{"formula": "CuPt", "sg": "#187", "xc": "SevenNet-0 (machine-learned potential)", "formation enthalpy [eV/atom]": -0.17}